Computed values

Crystal & Symmetry & Functional & Remark & Result \\
\hline
YScS$_3$ & #62 & HSE06 & - & theoretical minimum direct energy gap 2.95 eV \\
SrSn2Sb2 & R-3m & r2SCAN & - & atomic volume 32.8 A^3/atom \\
Au$_2$IBr & #146 & HSE06 & - & theoretical minimum direct energy gap 2.29 eV \\
PaN$_2$ & #15 & r2SCAN & - & E$_f$ -0.86 eV/atom \\
CsLaTiO$_4$ & #11 & HSE06 & - & net magnetization 0.00 μB per atom \\
K$_2$AgCuF$_6$ & #225 & HSE06 & - & theoretical band-gap energy 1.95 eV \\
K$_2$MnBH$_6$ & #164 & r2SCAN & - & atomic volume 10.8 A^3/atom \\
LiAl2 & Fd-3m & r2SCAN & - & atomic volume 18.3 A^3/atom \\
RbCuMnTe$_2$ & #119 & r2SCAN+rVV10 & - & atomic volume 28.0 A^3/atom \\
tetragonal Cl₆Cs₂Ir & I4/mmm & r2SCAN & - & E$_f$ -1.49 eV/atom \\
Hg$_2$SO$_4$ & #13 & r2SCAN+rVV10 & - & density ρ 7.20 g/cm^3; E$_{hull}$ (compound itself excluded from the hull) -59 meV/atom; atomization energy per atom 3.36 eV/atom \\
Er(OH)$_2$Cl & #11 & vdW-DF-cx & - & E$_f$ -2.21 eV/atom \\
LaRu$_3$Si$_2$ & #191 & r2SCAN & - & E$_f$ -0.69 eV/atom \\
Rb4FeSbCl12 & P4/mmm & r2SCAN+U+rVV10 & - & net magnetization 0.00 μB per atom \\
BaFeSb$_2$ & #129 & PBE & - & theoretical band-gap energy 0.00 eV \\
Cr$_2$NbN$_3$ & #71 & r2SCAN & - & E$_f$ -0.91 eV/atom \\
CdTlSb & Pnma & r2SCAN+rVV10 & - & net magnetization 0.00 μB per atom \\
PbGeF6 & Fm-3m & r2SCAN & - & atomic volume 19.2 A^3/atom \\
InAsF$_6$ & #148 & HSE06 & - & theoretical minimum direct energy gap 4.76 eV \\
YbCd2Sb2 & P-3m1 & r2SCAN & - & E$_f$ -0.56 eV/atom \\
CePO$_4$ & #63 & r2SCAN+U & the magnetic order is undecided & maximum magnetic moment on an individual atom 0.95 Bohr magnetons; magnetisation μ$_{0M}$ 0.00 T; energy change from FM to the most stable non-FM ordering 0.0 meV per magnetic atom \\
Co$_2$PdPt$_2$ & #107 & r2SCAN & - & net magnetization 1.04 μB per atom \\
WMoPt$_2$ & #123 & r2SCAN & - & density ρ 18.28 g/cm^3; atomization energy per atom 6.47 eV/atom; N(E$_F$) 0.69 per eV per atom \\
Ta$_{11}$W$_3$Pt$_2$S$_2$ & #99 & r2SCAN+rVV10 & - & E$_f$ -0.42 eV/atom \\
BaSrCo$_2$O$_5$ & #127 & PBE+U & - & E$_f$ -2.03 eV/atom \\
Ag3Al2Te4I & Cm & r2SCANh & - & atomic volume 31.9 A^3/atom \\
Na3Fe4O8 & P1 & r2SCAN+rVV10 & - & atomic volume 13.5 A^3/atom \\
Rb3Cu2Ti2Cl13 & Pmm2 & HSE06 & - & theoretical minimum direct energy gap 1.18 eV \\
Rb$_3$CuZrS$_4$ & #8 & r2SCAN & - & atomic volume 32.0 A^3/atom \\
K$_2$MnF$_4$ & #139 & HSE06 & - & theoretical minimum direct energy gap 4.93 eV \\
Ca$_2$Mn$_2$Ni$_{15}$ & #166 & r2SCAN & - & atomic volume 12.7 A^3/atom \\
Rb$_3$La$_2$Ta$_3$O$_{12}$ & #1 & r2SCAN & - & atomic volume 15.1 A^3/atom \\